DFT results

According to r2SCAN molecular dynamics, the recoil ejection of O from the surface of (101) α-cristobalite SiO2 with an OCH3 density of 4.9 nm⁻² (individual trajectory of oxygen recoiling perpendicularly outward from 3.31 Å below the slab's highest atom, initial kinetic energy 12.02 eV, 2 O–Si bonds to the surface, 0 K, 1.63 nm² cell) has a rise of the O (at 4.59 fs) of 0.54 Å, a rise of the O (at 9.95 fs) of 1.07 Å, a rise of the O (at 17.44 fs) of 1.58 Å, a rise of the O (at 26.44 fs) of 2.02 Å, a rise of the O (at 39.94 fs) of 2.52 Å and a rise of the O (at 56.44 fs) of 3.01 Å.

At the r2SCAN molecular dynamics level, the recoil ejection of O from the surface of initially bare cubic TaN(100), then modified (added O: 7.8 per nm²) (individual trajectory of oxygen recoiling perpendicularly outward from the very top of the slab, initial kinetic energy 11.1 eV, 2 O–Ta bonds to the surface, 0 K, 0.77 nm² cell) shows a rise of the O (at 54.72 fs) of 3.52 Å.